NbTiGe2 (Amm2) by PBEsol -> volume 16.2 Å³ per atom